Simulation summary

Ba4 Pb1 Te5 [I4/mmm] | r2SCAN meta-GGA | atomic volume: 42.3 A^3/atom
Si13 Sn1 [Imm2], Ga atom occupying a Si lattice site (Ga_{Si}) (site 1 of 7), on 1 of 26 sublattice sites | r2SCAN+SOC | calculated widest band gap in the vicinity of the Fermi level: 0.360 eV | calculated highest occupied to lowest unoccupied eigenvalue gap: 0.000 eV
Ir5 Ta1 [Cmmm], (100) surface, 3.9 Å thick film | r2SCAN meta-GGA | specific surface energy: 3.30 J m⁻²
C1 O5 Sc5 [C2/m], (100) surface, 9.4 Å thick film | MACE-MPA-0 (machine-learned potential) | specific surface energy: 2.08 J m⁻²